## VRbN$_{2}$ in Fd-3m, C$_{N}$ center, 1 in 16
DFT-LDA results
remark: doubtful: it includes the strain energy of another functional's geometry
substitution energy: 3.99 eV

## SrPt3 in C2/m, Ag substituting for Pt (site 2 of 3), 1 in 27
r2SCAN meta-GGA results
substitution energy: 0.13 eV

## Ag$_{3}$AsS$_{4}$ in Pmn2$_{1}$, Cu$_{As}$ center, 1 in 4
PET-OMat-S (machine-learned potential) results
substitution energy: 1.56 eV

## Sc$_{4}$C$_{2}$SbP in P-6m2, As$_{Sb}$ center, 1 in 4
DFT (PBEsol) results
substitution energy: -0.05 eV

## Zr$_{3}$MgC$_{2}$ in P6$_{3}$/mmc, B$_{C}$ center, 1 in 12
HSE06 hybrid DFT results
substitution energy: 1.09 eV

## chalcopyrite CuBS$_{2}$, Ga$_{B}$ center, 1 in 10
DFT-LDA results
remark: doubtful: it includes the strain energy of another functional's geometry
substitution energy: -0.26 eV

## In8P5Sb3 in Pm, Te substituting for Sb (site 1 of 3), 1 in 6
DFT (PBEsol) results
substitution energy: -0.13 eV

## orthorhombic FeSi$_{2}$, Ti$_{Fe}$ center (site 2 of 2), 1 in 8
HSE06 hybrid DFT results
remark: doubtful: the cell isn't fully relaxed
substitution energy: 1.50 eV

## ordered In$_{0.4}$Ga$_{0.6}$Sb in F222, S$_{Sb}$ center (next to 4 Ga and 2 Sb), 1 in 15
r2SCAN+SOC results
remark: doubtful: it includes the strain energy of another functional's geometry
substitution energy: -0.48 eV

## Ti$_{2}$CrGe$_{2}$ in P4/mbm, W$_{Ti}$ center, 1 in 12
r2SCAN meta-GGA results
substitution energy: 1.97 eV

## Cu$_{3}$CoY$_{4}$ in Pmm2, Pd$_{Cu}$ center (site 3 of 3), 1 in 12
MACE-MPA-0 (machine-learned potential) results
substitution energy: -1.38 eV

## V2Te in P4/nmm, I substituting for Te, 1 in 8
vdW-DF2 results
substitution energy: 0.44 eV

## Pd$_{5}$MgTe in P4/mmm, Se$_{Te}$ center, 1 in 4
r2SCAN meta-GGA results
substitution energy: 0.30 eV

## In6GaP7 in P1, Se substituting for P (site 2 of 4), 1 in 14
MACE-MPA-0 (machine-learned potential) results
substitution energy: -0.30 eV

## AlPd$_{2}$Ba in R-3m, Pb$_{Al}$ center, 1 in 8
vdW-DF3-opt2 results
remark: doubtful: it includes the strain energy of another functional's geometry
substitution energy: 1.11 eV

## Al$_{3}$Au$_{4}$Sr$_{2}$Ge in P-4m2, As$_{Ge}$ center, 1 in 4
r2SCAN-L results
remark: doubtful: it includes the strain energy of another functional's geometry
substitution energy: -0.09 eV

## antiferrodistortive TiSrO$_{3}$, In$_{Sr}$ center, 1 in 8
r2SCAN+D3(BJ) results
remark: doubtful: the cell's symmetry or starting geometry may have kept it from a lower structure
substitution energy: 6.24 eV

## Nb$_{2}$Ba$_{4}$O$_{9}$ in P6$_{3}$/m, Sr$_{Ba}$ center (site 3 of 3), 1 in 8
r2SCAN+rVV10 results
substitution energy: -0.10 eV

## Al$_{5}$Cr$_{2}$Hf in C2/m, Ti$_{Hf}$ center, 1 in 4
DFT (PBEsol) results
remark: doubtful: the cells may be in different spin or electronic states, so their differences needn't come from the stated change
substitution energy: 0.06 eV

## SnIrNp in P-62m, Bi$_{Sn}$ center, 1 in 9
SevenNet-0 (machine-learned potential) results
substitution energy: 0.44 eV

## GaIn$_{2}$Sb$_{3}$ in P3m1, Hg$_{Ga}$ center (site 1 of 2), 1 in 8
r2SCAN meta-GGA results
substitution energy: 0.79 eV

## Ti4C2SbP in P-6m2, Pb substituting for Sb, 1 in 4
r2SCAN meta-GGA results
substitution energy: 0.29 eV

## InSb-IV in Cmcm, Fe$_{In}$ center (site 2 of 2), 1 in 12
DFT (PBEsol) results
remark: doubtful
substitution energy: 1.59 eV

## RhPt3 in I4/mmm, Ir substituting for Rh, 1 in 8
r2SCAN meta-GGA results
substitution energy: 0.33 eV

## Ta4Pt in I4/m, Ni substituting for Pt, 1 in 5
HSE06 hybrid DFT results
substitution energy: 1.91 eV

## InIr$_{2}$Sc$_{4}$ in R-3m, Pt$_{Ir}$ center, 1 in 8
r2SCAN+SOC results
remark: doubtful: it includes the strain energy of another functional's geometry
substitution energy: -0.53 eV

## ordered In$_{0.25}$Ga$_{0.75}$Se in Pmm2, I$_{Se}$ center (site 2 of 4), 1 in 16
N12 results
remark: doubtful: it includes the strain energy of another functional's geometry
substitution energy: 1.54 eV

## GaCuY$_{2}$ in P4/mmm, Li$_{Ga}$ center, 1 in 8
BEEF-vdW results
remark: doubtful: it includes the strain energy of another functional's geometry
substitution energy: 1.13 eV

## benitoite-type BaSi$_{4}$O$_{9}$, Zn$_{Si}$ center (6-fold site), 1 in 8
MACE-MPA-0 (machine-learned potential) results
substitution energy: 7.47 eV

## Au$_{6}$NiMg in P4/mmm, Al$_{Mg}$ center, 1 in 4
rev-vdW-DF2 results
remark: doubtful: it includes the strain energy of another functional's geometry
substitution energy: 0.57 eV

## PdNb$_{2}$ in Fmmm, Mo$_{Nb}$ center, 1 in 18
PET-OMat-S (machine-learned potential) results
substitution energy: 0.22 eV

## Ti3Cu4 in I4/mmm, Pb substituting for Ti (10-fold site), 1 in 15
r2SCAN meta-GGA results
substitution energy: 1.49 eV